DFT results

In2HfGeO7 (space group Cm) by DFT (PBE) -> electron effective mass 0.37 electron masses
Na2CuF4 (space group P21/c) by DFT (r2SCAN) (remark: doubtful) -> electron effective mass 5.86 electron masses
YSc4In2N7 (space group Cm) by rSCAN -> electron effective mass 0.40 electron masses
cubic CsPbBr3 (space group Pm-3m), +1.6% uniaxial strain along [111], other dimensions held by DFT (PBEsol) (remark: doubtful: the result may have an error that comes from the set-up or the analysis) -> electron effective mass 0.20 electron masses
GaAlPAs (space group Pmm2), -0.8% uniaxial strain parallel to [010] by DFT (PBEsol) -> electron effective mass 0.31 electron masses
Ca3ZnF8 (space group Cmmm), -2.4% biaxial strain in the (100) plane by DFT (PBE) -> electron effective mass 0.61 electron masses
TiWO5 (space group Pmc2_1), applied [001]–[010] shear of +0.75% by DFT (PBEsol) (remark: doubtful: the cell may not be fully relaxed) -> electron effective mass 0.99 electron masses
GeSi5N8 (space group I-4), +1.5% uniaxial strain parallel to [110] by DFT-LDA (remark: doubtful) -> electron effective mass 0.68 electron masses
thortveitite-type indium disilicate, -1% (001) biaxial strain by mBJ -> electron effective mass 0.44 electron masses
InGa3O6 (space group R3), -2% (0001) biaxial strain by DFT (PBEsol) -> electron effective mass 0.21 electron masses
SnMgSeTe (space group R3m) by DFT-LDA (remark: doubtful: the gap is so narrow that the bands may be inverted) -> electron effective mass 0.28 electron masses
ScTaO4 (space group Cmc21) by DFT (r2SCAN) -> electron effective mass 1.97 electron masses
Ta3NbN4O4 (space group Cm) by DFT (PBE) -> electron effective mass 1.43 electron masses
Al2PAs (space group P3m1), +3% uniaxial strain parallel to [0001] by DFT (PBE) -> electron effective mass 0.32 electron masses
SnGe4Si7 (space group Cm), +2.25% uniaxial strain along [010], other dimensions held by mBJ -> electron effective mass 0.33 electron masses
InYO3 (space group P3m1) by mBJ -> electron effective mass 0.45 electron masses